{"compound": "rhombohedral O3Rb2Sn2", "space_group": "No. 166", "method": "DFT (r2SCAN)", "mean electron effective mass [electron masses]": 0.47}
{"compound": "orthorhombic Hf4O", "space_group": "No. 64", "method": "DFT (r2SCAN)", "states at the Fermi level [per eV per atom]": 0.43}
{"compound": "MnRu", "space_group": "Pm-3m", "method": "DFT (r2SCAN)", "plasma frequency [eV]": 6.30, "rms Fermi velocity [×10⁵ m/s]": 6.49, "resistivity times mean free path [×10⁻¹⁶ Ω m²]": 8.36, "spin polarisation of current [%]": 57}
{"compound": "KBN2H6", "space_group": "P21", "method": "r2SCAN+rVV10", "gap slope with pressure [meV/GPa]": 213, "calculated gap slope with log volume [eV]": -3.50, "calculated least direct gap slope with log volume [eV]": -3.64, "hydrostatic bulk modulus [GPa]": 16.4}
{"compound": "trigonal Ba3O9ReY2", "space_group": "No. 164", "method": "DFT (r2SCAN)", "sizes of spin moments (with spin-orbit coupling, Re) [μB]": 0.40, "net spin moment (with spin-orbit coupling) [μB per formula unit]": 0.91}
{"compound": "orthorhombic PdSiY2", "space_group": "No. 38", "method": "DFT (r2SCAN)", "wavelength (dip in reflectance) [nm]": 720, "reflectance (dip in reflectance) [%]": 46}
{"compound": "tetragonal Cu5GeP", "space_group": "No. 123", "method": "DFT (r2SCAN)", "wavelength (dip in reflectance) [nm]": 540, "reflectance (dip in reflectance) [%]": 33}
{"compound": "monoclinic Ca4GaNi", "space_group": "No. 15", "method": "DFT (r2SCAN)", "resistivity times mean free path along worst axis [×10⁻¹⁶ Ω m²]": 39.2, "spin polarisation of current [%]": 17}
{"compound": "K6AlTe4Cl", "space_group": "P63mc", "method": "r2SCAN+rVV10", "mean Bader basin volume (K) [Å³]": 23.4, "mean Bader basin volume (Al) [Å³]": 8.1, "mean Bader basin volume (Te) [Å³]": 59.9, "mean Bader basin volume (Cl) [Å³]": 36.0}
{"compound": "tetragonal Au3Ca2Zn5", "space_group": "No. 115", "method": "DFT (r2SCAN)", "permittivity at 633 nm (ε1)": -16, "permittivity at 633 nm (ε2)": 16}
{"compound": "orthorhombic AsBiCdSr2", "space_group": "No. 36", "method": "r2SCAN+rVV10", "mean electron effective mass [electron masses]": 0.10}
{"compound": "tetragonal CuP2Si", "space_group": "No. 122", "method": "DFT (r2SCAN)", "nearest neighbours (Cu–P) [Å]": 2.25, "nearest neighbours (Si–P) [Å]": 2.26}
{"compound": "Mn3Ni4Al", "space_group": "I4/mmm", "method": "DFT (r2SCAN)", "net magnetic moment [μB per atom]": 1.78}
{"compound": "Li2PrCoH8", "space_group": "P-3m1", "method": "r2SCAN shifted to the HSE06 gap", "remark": "4f levels left out", "calculated onset above band gap [eV]": 0.76, "onset of direct absorption at 10 per μm [eV]": 3.07, "direct absorption at 589 nm [per μm]": 0.00, "efficiency of an ideal solar cell 0.5 μm thick by direct absorption [%]": 3.9}
{"compound": "cubic Mn2TiV", "space_group": "No. 225", "method": "DFT (r2SCAN)", "mean Bader basin volume (Ti) [Å³]": 9.9, "mean Bader basin volume (V) [Å³]": 11.5, "mean Bader basin volume (Mn) [Å³]": 15.4}
{"compound": "TlMnTeO6", "space_group": "P312", "method": "DFT (r2SCAN)", "states at the Fermi level [per eV per atom]": 0.22}
{"compound": "antiperovskite GeOSr3", "space_group": "No. 62", "method": "r2SCAN+rVV10 shifted to the HSE06 gap", "calculated onset above band gap [eV]": 0.05, "onset of direct absorption at 10 per μm [eV]": 1.37, "direct absorption at 589 nm [per μm]": 26, "efficiency of an ideal solar cell 0.5 μm thick by direct absorption [%]": 23.2}
{"compound": "tetragonal Ag3SnY4", "space_group": "No. 139", "method": "DFT (r2SCAN)", "remark": "metallic, and in good metals electrons carry most of the heat", "bulk over shear modulus": 2.42, "longitudinal sound speed [km/s]": 4.05, "transverse sound speed [km/s]": 2.09, "mean sound speed [km/s]": 2.34, "Debye temperature [K]": 240, "minimum lattice thermal conductivity [W/(m K)]": 0.54}
{"compound": "rhombohedral BaGaPdSn", "space_group": "No. 160", "method": "DFT (r2SCAN)", "plasma frequency [eV]": 4.18, "rms Fermi velocity [×10⁵ m/s]": 5.81, "resistivity times mean free path [×10⁻¹⁶ Ω m²]": 18.3, "lowest plasma frequency [eV]": 2.94, "highest plasma frequency [eV]": 4.68, "resistivity times mean free path along best axis [×10⁻¹⁶ Ω m²]": 15.3}
{"compound": "tetragonal SrY3Zn4", "space_group": "No. 123", "method": "DFT (r2SCAN)", "absorption of a small sphere in water (400 to 700 nm) [μm²/μm³]": 18, "absorption of a small sphere in water (700 to 1350 nm) [μm²/μm³]": 7.9}
{"compound": "rhombohedral La2PtRh3", "space_group": "No. 166", "method": "DFT (r2SCAN)", "electrons per atom (filled shells, La 5d)": 2.2, "band centre from the Fermi level (filled shells, La 5d) [eV]": -2.92, "electrons per atom (filled shells, La 4f)": 0.2, "band centre from the Fermi level (filled shells, La 4f) [eV]": -2.07, "electrons per atom (filled shells, Rh 4d)": 8.3, "band centre from the Fermi level (filled shells, Rh 4d) [eV]": -2.39}
{"compound": "tetragonal CaSbSc", "space_group": "No. 139", "method": "r2SCAN+rVV10", "electrons per atom (filled shells, Sc 3d)": 1.9, "band centre from the Fermi level (filled shells, Sc 3d) [eV]": -1.51, "electrons per atom (filled shells, Sb 5s)": 1.7, "band centre from the Fermi level (filled shells, Sb 5s) [eV]": -9.99, "electrons per atom (filled shells, Sb 5p)": 4.6, "band centre from the Fermi level (filled shells, Sb 5p) [eV]": -3.15}
{"compound": "cubic AgCd3F12Rb4", "space_group": "No. 229", "method": "DFT (r2SCAN)", "mean electron effective mass [electron masses]": 15.00}
{"compound": "monoclinic C16H12Cl2N2S3", "space_group": "No. 15", "method": "r2SCAN with spin–orbit coupling", "valence spin splitting [meV]": 0.00, "valence spin splitting coefficient α [eV Å]": 0.00, "conduction spin splitting [meV]": 0.00, "conduction spin splitting coefficient α [eV Å]": 0.00}